Simulation summary

crystal  space group  case  functional  remark  result
CoCu4  -  (0001) film, about 10 Å thick ({111} on the underlying cubic axes), with Ru for the outermost Cu  PBEsol+DMFT  -  largest local d moment surviving at long times in the paramagnet 0.830 μB; largest equal-time local magnetic moment of any d shell 1.615 μB; quasiparticle mass renormalization 1.770
Cl2H4O2V  C2/m, no. 12  -  PBEsol+DMFT  not the ground state  largest local d moment surviving at long times in the paramagnet 2.968 μB; largest equal-time local magnetic moment of any d shell 3.036 μB
Ti4Ag2Al9Fe  Cmmm  middle pair  PBEsol+DMFT  -  largest local d moment surviving at long times in the paramagnet 1.942 μB; largest equal-time local magnetic moment of any d shell 2.354 μB
Sc4RuZnGa2  R-3m  (10-10) surface, 4.0 Å film  PBEsol+DMFT  -  largest local d moment surviving at long times in the paramagnet 0.085 μB; largest equal-time local magnetic moment of any d shell 1.487 μB; quasiparticle mass renormalization 1.015
BaCuCrTe3  P21/m  -  PBEsol+DMFT  -  largest local d moment surviving at long times in the paramagnet 3.442 μB; largest equal-time local magnetic moment of any d shell 3.630 μB
FeMn2  C2/m, no. 12  -  PBEsol+DMFT  -  largest local d moment surviving at long times in the paramagnet 0.375 μB; largest equal-time local magnetic moment of any d shell 2.075 μB; quasiparticle mass renormalization 1.488
FePPd(100) surface  P4/nmm, no. 129  10.8 Å film  PBEsol+DMFT  -  largest local d moment surviving at long times in the paramagnet 1.786 μB; largest equal-time local magnetic moment of any d shell 2.297 μB; quasiparticle mass renormalization 2.943
CoHfNiZr(110) surface  Amm2, no. 38  3.8 Å film  PBEsol+DMFT  -  largest local d moment surviving at long times in the paramagnet 0.082 μB; largest equal-time local magnetic moment of any d shell 1.429 μB; quasiparticle mass renormalization 1.097
Fe2MgO4  P2/m, no. 10  -  PBEsol+DMFT  -  largest local d moment surviving at long times in the paramagnet 4.622 μB; largest equal-time local magnetic moment of any d shell 4.656 μB
AgCo2Cu(100) surface  I4/mmm, no. 139  5.3 Å film  PBEsol+DMFT  -  largest local d moment surviving at long times in the paramagnet 1.848 μB; largest equal-time local magnetic moment of any d shell 1.943 μB
Ni2S4Sn  Fd-3m, no. 227  -  PBEsol+DMFT  -  largest local d moment surviving at long times in the paramagnet 0.634 μB; largest equal-time local magnetic moment of any d shell 1.200 μB; quasiparticle mass renormalization 2.217
Ta2CrS5Se  Cm  P substituting for Se, 1 in 4  PBEsol+DMFT  -  largest local d moment surviving at long times in the paramagnet 2.199 μB; largest equal-time local magnetic moment of any d shell 2.733 μB
Rh3SiY2  P63/mmc, no. 194  -  PBEsol+DMFT  -  largest local d moment surviving at long times in the paramagnet 0.052 μB; largest equal-time local magnetic moment of any d shell 1.205 μB; quasiparticle mass renormalization 1.057
Sn2MnTe4  C2/m  -  PBEsol+DMFT  -  largest local d moment surviving at long times in the paramagnet 3.692 μB; largest equal-time local magnetic moment of any d shell 3.821 μB
CrH6Rb3  Fm-3m, no. 225  -  PBEsol+DMFT  -  largest local d moment surviving at long times in the paramagnet 3.305 μB; largest equal-time local magnetic moment of any d shell 3.481 μB
CoFe5Ni4  -  film with its surfaces parallel to the (110) planes, about 8 Å thick ({310} on the underlying tetragonal axes)  PBEsol+DMFT  -  largest local d moment surviving at long times in the paramagnet 2.737 μB; largest equal-time local magnetic moment of any d shell 2.886 μB